Calculated properties

r2SCAN run on RbSrCl2Br (space group P4/mbm), (100) surface, 7.6 Å film finished: ionisation energy = 6.97 eV